Computed values

crystal	symmetry	theory	result
monoclinic Bi1 Br6 Sb1	C2	r2SCAN+rVV10	nearest neighbours (Sb–Br) 2.82 Å; nearest neighbours (Bi–Br) 2.87 Å
hexagonal In1 Pt1 Sc1	P6̄2m	DFT-r2SCAN	nearest neighbours (Pt–In) 2.71 Å; nearest neighbours (Sc–Pt) 2.91 Å
monoclinic As1 In3 Te3	Cm	r2SCAN+rVV10	nearest neighbours (In–As) 2.63 Å; nearest neighbours (In–Te) 2.72 Å
tetragonal Nb2 Te1	P4/nmm	r2SCAN+rVV10	nearest neighbours (Nb–Te) 2.85 Å; nearest neighbours (Nb–Nb) 2.88 Å
rhombohedral H1 I1 Te1 Zr1	R3m	r2SCAN+rVV10	nearest neighbours (Zr–H) 2.18 Å; nearest neighbours (Zr–Te) 2.91 Å; nearest neighbours (H–I) 2.98 Å
triclinic O24 Ti1 V15	P1	r2SCAN+U	nearest neighbours (Ti–O) 1.88 Å; nearest neighbours (V–O) 1.92 Å
Bi2NiCoO6	P21/c	DFT-r2SCAN	nearest neighbours (Co–O) 1.90 Å; nearest neighbours (Ni–O) 2.03 Å; nearest neighbours (Bi–O) 2.27 Å
infinite-layer LaNiO₂	-	r2SCAN+U	nearest neighbours (Ni–O) 1.99 Å; nearest neighbours (La–O) 2.60 Å
AmSe2I2	P-1	r2SCAN+rVV10	nearest neighbours (Se–Se) 2.28 Å; nearest neighbours (Am–Se) 2.97 Å; nearest neighbours (Am–I) 3.12 Å
monoclinic At1 Br2 Gd1	C2/m	r2SCAN+rVV10	nearest neighbours (Gd–Br) 2.82 Å; nearest neighbours (Gd–At) 3.14 Å
cubic Mg3 Se4 Zn1	P4̄3m	r2SCAN+rVV10	nearest neighbours (Zn–Se) 2.47 Å; nearest neighbours (Mg–Se) 2.56 Å
rhombohedral B2 Ba1 O4	R3c	DFT-r2SCAN	nearest neighbours (B–O) 1.32 Å; nearest neighbours (Ba–O) 2.63 Å
rhombohedral Ca3 Ge1 I8	R3̄m	r2SCAN+rVV10	nearest neighbours (Ge–I) 3.03 Å; nearest neighbours (Ca–I) 3.11 Å
BiGa2S4	P4/nnc	DFT-r2SCAN	nearest neighbours (Ga–S) 2.29 Å; nearest neighbours (Bi–S) 2.85 Å
HfNb2Te6	C2/m	r2SCAN+rVV10	nearest neighbours (Nb–Te) 2.72 Å; nearest neighbours (Hf–Te) 2.87 Å
monoclinic Cl2 I4 In2 Zr1	C2/m	r2SCAN+rVV10	nearest neighbours (Zr–Cl) 2.42 Å; nearest neighbours (Zr–I) 2.88 Å; nearest neighbours (In–I) 3.43 Å
monoclinic In2 Se3	C2/m	r2SCAN+rVV10	nearest neighbours (In–Se) 2.51 Å
Y2WO6	P2/c	DFT-r2SCAN	nearest neighbours (W–O) 1.84 Å; nearest neighbours (Y–O) 2.24 Å
gamma-Si₃N₄	-	DFT-r2SCAN	nearest neighbours (Si–N) 1.77 Å
BaAg5In	Pnma	DFT-r2SCAN	nearest neighbours (Ag–Ag) 2.82 Å; nearest neighbours (Ag–In) 2.84 Å; nearest neighbours (Ba–Ag) 3.31 Å
In2S3	I41/amd	DFT-r2SCAN	nearest neighbours (In–S) 2.48 Å
Ti2VO6	P42/mnm	r2SCAN+U	nearest neighbours (V–O) 1.91 Å; nearest neighbours (Ti–O) 1.93 Å
cubic Cd1 Se4 Zn3	P4̄3m	DFT-r2SCAN	nearest neighbours (Zn–Se) 2.47 Å; nearest neighbours (Cd–Se) 2.62 Å
rhombohedral Ga1 Pd1 Sr2	R3m	r2SCAN+rVV10	nearest neighbours (Pd–Ga) 2.55 Å; nearest neighbours (Sr–Pd) 3.25 Å; nearest neighbours (Sr–Ga) 3.26 Å